Computed values

Formula  Symmetry  Case  Method  Remark  Result  lab value
Ir₃GaC (iridium gallium carbide)  Pm3̄m  -  GGA-PBEsol  -  volume 13.3 Å³/atom  -
Y₃PSb₂  P3̄m1  -  PET-OMAD-S (machine-learned potential)  -  shear modulus (Hill average) 40.61 GPa; Young's modulus (Hill average) 102.1 GPa; elastic constant C11 118.9 GPa; elastic constant C12 35.87 GPa; elastic constant C13 53.42 GPa; elastic constant C33 108.0 GPa  -
Ru-Al-Pb compound Ru₆Al₅Pb  Cmmm  -  GGA-PBEsol  -  formation energy -0.39 eV/atom  -
cesium silver bismuth chloride double perovskite  -  under biaxial strain of -2.25% in the (001) plane, other dimensions fixed  SCAN+rVV10  -  electron effective mass 0.37 m_e  -
Cr-Ni-Al compound CrNi₆Al  P4/mmm  -  GGA-PBEsol  -  formation energy -0.25 eV/atom  -
Pb3ZrTi2O9  Cm  -  r²SCAN  -  hole mass (harmonic mean over directions) 0.576 m_e  -
CsVAs₂O₇  C2  -  GGA-PBEsol  -  mean distance from the O site to its 2 nearest neighbours 1.857 Å  -
Pb2SnHgSe4  P2/m  -  LDA  -  density of states within about 0.2 eV of the Fermi level 0.143 states/eV per atom  -
C7H6ClNO4S  P-1  -1.5% uniaxial strain along [001], other dimensions held  r²SCAN+D3(BJ)  -  calculated band gap 2.92 eV  -
Mn-Co-In compound MnCo₄In₃  R3̄m  +1.5% (0001) biaxial strain  HSE  -  density of states within about 0.2 eV of the Fermi level 0.521 states/eV per atom; spin polarisation near the Fermi level -55.99 %; largest spin moment on one atom 3.911 μB  -
La₂ScTe (lanthanum scandium telluride)  R3̄m  -  HSE  -  formation energy -0.69 eV/atom  -
GaAl₄BAs₆  P3m1  -  r²SCAN+D3(BJ)  -  calculated smallest direct gap 0.476 eV  -
Ac₂NOCl  P3m1  -  r²SCAN  -  formation energy -2.66 eV/atom  -
CrTi₂NbN₄ (chromium titanium niobium nitride)  R3m  -  r²SCAN  -  density of states within about 0.2 eV of the Fermi level 0.379 states/eV per atom; spin polarisation near the Fermi level 2.45 %; largest spin moment on one atom 2.675 μB  -
wurtzite AlP  P63mc  -1.5% biaxial strain in the (0001) plane  GGA-PBEsol  doubtful  electron effective mass 0.33 m_e  -
manganese sulfate  Cmcm  -1.2% (001) biaxial strain  PET-OMat-S (machine-learned potential)  -  lowest optical phonon at the zone centre (negative if imaginary) 83.95 cm⁻¹  -
beryllium selenide  P3̄m1  -  LDA (VWN)  -  calculated smallest direct gap 4.008 eV  BeSe (zincblende, F-43m): smallest direct gap 5.5 eV (direct gap at zone centre)
Ca₂SnN₂ (calcium tin nitride)  C2/m  -  MS0  -  density of states within about 0.2 eV of the Fermi level 0.114 states/eV per atom  -
Ag-Ni-Cu compound AgNi₃Cu₂  P3̄m1  -  r²SCAN  -  density of states within about 0.4 eV of the Fermi level 0.901 states/eV per atom; spin polarisation near the Fermi level -58.93 %; shear modulus (Hill average) 62.84 GPa; Young's modulus (Hill average) 167.9 GPa; elastic constant C11 277.8 GPa; elastic constant C12 121.9 GPa  -
RbLiAg₂Se₂ (rubidium lithium silver selenide)  C2/m  -  r²SCAN  -  formation energy -0.71 eV/atom  -
TiPd3Au2  Cmmm  -  EAM (force field)  without LO-TO splitting  highest zone-center phonon 230 cm-1  -
W-Fe-Ni compound WFe₃Ni₄  I4/mmm  -  MACE-MPA-0 (machine-learned potential)  -  volume 11.7 Å³/atom  -
wurtzite-kesterite copper zinc silicon sulfide  -  under uniaxial strain of -1.5% in the [100] direction  r²SCAN  -  calculated band gap 2.23 eV  unstrained Cu2ZnSiS4 (orthorhombic, wurtzite-derived, Pmn21): band gap 3.04 eV
HfIrFeB₂ (hafnium iridium iron boride)  I4̄m2  -  BLYP  -  density of states within about 0.2 eV of the Fermi level 0.594 states/eV per atom  -